Computed values

According to r2SCAN+rVV10 with HSE06 band edges, Er incorporated on the B sublattice in hexagonal BN has a most positive stable charge state of 1 e and a lowest stable defect charge state of -1 e.
According to HSE06 hybrid DFT, the point defect Nb_Ga in GaAs has a most positive stable charge state of 1 e and a lowest stable defect charge state of 0.00 e.
According to HSE06 hybrid DFT, the point defect Sb_Se in cadmoselite (CdSe) (remark: a further charge may be stable; not checked against measurements) has a most positive stable charge state of 3 e and a lowest stable defect charge state of -1 e.
According to r2SCAN with HSE06 band edges, Li on Si's site in Si2ON2 (Cmc21) has a most positive stable charge state of 3 e and a lowest stable defect charge state of -3 e.
At the r2SCAN with HSE06 band edges level, Cl on Si's site in FeSi-type RuSi (P213) (remark: a further charge may be stable; this method missed its lab check) shows a most positive stable charge state of 1 e and a lowest stable defect charge state of 0.00 e.
At the r2SCAN+rVV10 with HSE06 band edges level, the point defect C_Sb in GaSb (remark: this method missed its lab check) shows a most positive stable charge state of 0.00 e and a lowest stable defect charge state of -1 e.
According to r2SCAN+rVV10 with HSE06 band edges, interstitial Ru in As2Se3 (C2/m) (remark: a lower state may be missing; a charge may not be stable; the guest may have taken a host atom's site; a further charge may be stable; this method missed its lab check) has a most positive stable charge state of 3 e.
At the r2SCAN with HSE06 band edges level, the point defect Ge_Zn in ZnO (remark: a further charge may be stable) shows a most positive stable charge state of 2 e and a lowest stable defect charge state of 0.00 e.
At the r2SCAN with HSE06 band edges level, interstitial H in Pb2ZrTiO6 (R3m) (remark: a lower state may be missing) shows a most positive stable charge state of 1 e and a lowest stable defect charge state of -1 e.
At the DD-RSH-CAM level, the point defect Ta_Sc in ordered Sc0.125Al0.875N (#8) (ordered phase of the alloy) shows a most positive stable charge state of 2 e and a lowest stable defect charge state of -1 e.
At the DD-RSH-CAM level, interstitial O in zinc-blende CdS (F-43m) (remark: a lower state may be missing; this method missed its lab check) shows a most positive stable charge state of 1 e.
At the HSE06 hybrid DFT level, Fe on Al's site in wurtzite AlN (P63mc) (remark: this method missed its lab check) shows a most positive stable charge state of 1 e and a lowest stable defect charge state of -1 e.
According to r2SCAN with HSE06 band edges, the point defect S_O in rhombohedral YOF (#166) (remark: a further charge may be stable) has a most positive stable charge state of 6 e.
According to HSE06 hybrid DFT, Ti on Mo's site in 2H-MoS2 (P63/mmc) (remark: this method missed its lab check) has a most positive stable charge state of 0.00 e and a lowest stable defect charge state of -2 e.
According to DD-RSH-CAM, the point defect Ta_i in zinc-blende AlP (remark: a lower state may be missing; a charge may not be stable; this method missed its lab check) has a most positive stable charge state of 3 e and a lowest stable defect charge state of -1 e.
According to r2SCAN with HSE06 band edges, the point defect N_As in cubic BAs has a most positive stable charge state of 0.00 e and a lowest stable defect charge state of -1 e.